[HSE06] SiC2N6H12F6 [C2/m, No. 12]: calculated smallest direct band-gap energy Eg,dir = 6.76 eV